First-principles data

mitrofanovite Pt3Te4 by PBEsol+SOC → electron phonon coupling lambda 0.29, three lowest branches share of lambda 33 %, superconducting temperature 0.00 K, superconducting temperature anisotropic 0.00 K, Sommerfeld coefficient with phonon enhancement 6.9 mJ/(K² mol of formula units), states of both spins at Fermi level 0.32 per eV per atom
Ca2PdPt2 (Immm) by PBEsol+SOC → electron phonon coupling lambda 0.20, three lowest branches share of lambda 36 %, superconducting temperature 0.00 K, superconducting temperature anisotropic 0.00 K, Sommerfeld coefficient with phonon enhancement 5.0 mJ/(K² mol of formula units), states of both spins at Fermi level 0.35 per eV per atom
Mg2Rh4GaSn (P4/mmm) by DFT (r2SCAN) → electron phonon coupling lambda 0.07, three lowest branches share of lambda 24 %, superconducting temperature 0.00 K, superconducting temperature anisotropic 0.00 K, Sommerfeld coefficient with phonon enhancement 4.6 mJ/(K² mol of formula units), states of both spins at Fermi level 0.23 per eV per atom
GaAl2C (P6_3/mmc) by DFT (r2SCAN) → electron phonon coupling lambda 0.64, three lowest branches share of lambda 59 %, superconducting temperature 2.3 K, superconducting temperature anisotropic 3.8 K, superconducting temperature by McMillan's formula 2.6 K, superconducting temperature by Allen and Dynes formula 2.7 K
ThIrSi3 (I4mm) by PBEsol+SOC → electron phonon coupling lambda 0.46, three lowest branches share of lambda 27 %, superconducting temperature 0.78 K, superconducting temperature anisotropic 0.82 K, superconducting temperature by McMillan's formula 0.95 K, superconducting temperature by Allen and Dynes formula 0.97 K [experiment: superconducting temperature 1.75 K (tI10)]
YIrAl5 (P4/mmm) by PBEsol+SOC → electron phonon coupling lambda 0.25, three lowest branches share of lambda 26 %, superconducting temperature 0.00 K, superconducting temperature anisotropic 0.00 K, Sommerfeld coefficient with phonon enhancement 5.2 mJ/(K² mol of formula units), states of both spins at Fermi level 0.25 per eV per atom
Ti2Ir3In2 (R-3m) by PBEsol+SOC → electron phonon coupling lambda 0.25, three lowest branches share of lambda 30 %, superconducting temperature 0.00 K, superconducting temperature anisotropic 0.00 K, Sommerfeld coefficient with phonon enhancement 8.8 mJ/(K² mol of formula units), states of both spins at Fermi level 0.43 per eV per atom
Ca4Cu3Zn (Pmm2) by DFT (r2SCAN) → electron phonon coupling lambda 0.27, three lowest branches share of lambda 30 %, superconducting temperature 0.00 K, superconducting temperature anisotropic 0.00 K, Sommerfeld coefficient with phonon enhancement 14 mJ/(K² mol of formula units), states of both spins at Fermi level 0.59 per eV per atom
Hf2Nb2Zn (I4/mmm) by DFT (r2SCAN) → electron phonon coupling lambda 0.87, three lowest branches share of lambda 31 %, superconducting temperature 6.9 K, superconducting temperature anisotropic 7.6 K, superconducting temperature by McMillan's formula 7.2 K, superconducting temperature by Allen and Dynes formula 7.6 K
LaZn2Al2 (I4/mmm) by DFT (r2SCAN) → electron phonon coupling lambda 0.28, three lowest branches share of lambda 31 %, superconducting temperature 0.00 K, superconducting temperature anisotropic 0.00 K, Sommerfeld coefficient with phonon enhancement 4.5 mJ/(K² mol of formula units), states of both spins at Fermi level 0.30 per eV per atom
Mg2Si (Pnma) by DFT (r2SCAN) → electron phonon coupling lambda 0.23, three lowest branches share of lambda 28 %, superconducting temperature 0.00 K, superconducting temperature anisotropic 0.00 K, Sommerfeld coefficient with phonon enhancement 1.0 mJ/(K² mol of formula units), states of both spins at Fermi level 0.12 per eV per atom
SmRu2B2 (Fddd) by DFT (r2SCAN) → electron phonon coupling lambda 0.37, three lowest branches share of lambda 29 %, superconducting temperature without 4f moments 0.15 K, superconducting temperature anisotropic without 4f moments 0.25 K, superconducting temperature by McMillan's formula without 4f moments 0.18 K, superconducting temperature by Allen and Dynes formula without 4f moments 0.19 K
Nb3Se2 (I4/mmm) by DFT (r2SCAN) → electron phonon coupling lambda 0.40, three lowest branches share of lambda 30 %, superconducting temperature 0.34 K, superconducting temperature anisotropic 0.45 K, superconducting temperature by McMillan's formula 0.39 K, superconducting temperature by Allen and Dynes formula 0.40 K
Hf4AlSnC2 (P-6m2) by DFT (r2SCAN) → electron phonon coupling lambda 0.28, three lowest branches share of lambda 24 %, superconducting temperature 0.00 K, superconducting temperature anisotropic 0.00 K, Sommerfeld coefficient with phonon enhancement 6.6 mJ/(K² mol of formula units), states of both spins at Fermi level 0.27 per eV per atom
La6Mg23P (Fm-3m) by DFT (r2SCAN) → electron phonon coupling lambda 0.50, three lowest branches share of lambda 28 %, superconducting temperature 0.79 K, superconducting temperature anisotropic 0.81 K, superconducting temperature by McMillan's formula 0.96 K, superconducting temperature by Allen and Dynes formula 0.99 K
Fe6Si (R-3m) by DFT-PBEsol → electron phonon coupling lambda (carriers by spin, minority) 0.26, transport electron phonon coupling (carriers by spin, minority) 0.23
LuFe4Al8 (I4/mmm) by DFT-PBEsol → electron phonon coupling lambda (carriers by spin, minority) 0.38, transport electron phonon coupling (carriers by spin, minority) 0.33
SrPd5 (P6/mmm) by DFT (r2SCAN) → electron phonon coupling lambda 0.37, three lowest branches share of lambda 37 %, superconducting temperature 0.11 K, superconducting temperature anisotropic 0.20 K, superconducting temperature by McMillan's formula 0.13 K, superconducting temperature by Allen and Dynes formula 0.13 K
ZrRh (Pnma) by DFT (r2SCAN) → electron phonon coupling lambda 0.27, three lowest branches share of lambda 25 %, superconducting temperature 0.00 K, superconducting temperature anisotropic 0.00 K, Sommerfeld coefficient with phonon enhancement 2.2 mJ/(K² mol of formula units), states of both spins at Fermi level 0.37 per eV per atom [experiment: ZrRh (phase not stated): superconducting temperature 2.7 K]
LaNiC2 (Amm2) by DFT (r2SCAN) → electron phonon coupling lambda 0.77, three lowest branches share of lambda 34 %, superconducting temperature 10 K, superconducting temperature anisotropic 11 K, superconducting temperature by McMillan's formula 11 K, superconducting temperature by Allen and Dynes formula 12 K [experiment: superconducting temperature 2.7 K (CeNiC2 type)]
Co2Pd (I4/mmm) by DFT-PBEsol → electron phonon coupling lambda (carriers by spin, minority) 0.57, transport electron phonon coupling (carriers by spin, minority) 0.60
V7Ge (Pm-3) by DFT (r2SCAN) → electron phonon coupling lambda 0.68, three lowest branches share of lambda 18 %, superconducting temperature 6.4 K, superconducting temperature anisotropic 7.7 K, superconducting temperature by McMillan's formula 6.8 K, superconducting temperature by Allen and Dynes formula 7.0 K
Pt2Te (P63/mmc) by PBEsol+SOC → electron phonon coupling lambda 0.45, three lowest branches share of lambda 35 %, superconducting temperature 0.41 K, superconducting temperature anisotropic 0.53 K, superconducting temperature by McMillan's formula 0.48 K, superconducting temperature by Allen and Dynes formula 0.49 K
ScSi2 (I4_1/amd) by DFT (r2SCAN) → electron phonon coupling lambda 0.50, three lowest branches share of lambda 16 %, superconducting temperature 1.9 K, superconducting temperature anisotropic 2.1 K, superconducting temperature by McMillan's formula 2.2 K, superconducting temperature by Allen and Dynes formula 2.2 K